{"formula": "V3CoAl2B", "sg": "Fd-3m", "xc": "PBE", "ΔHf [eV per atom]": -0.4}
{"formula": "cubic Mn-Co-Sn compound MnCo2Sn", "sg": "No. 225", "xc": "WC", "density of states within about 0.2 eV of the Fermi energy [states/eV per atom]": 0.348, "average Fermi velocity [10⁵ m/s]": 5.136, "spin polarization near EF [%]": 78.59, "largest on-site spin moment [μB]": 3.149, "experiment": "ordered moment 4 μB (L2_1, for Mn)"}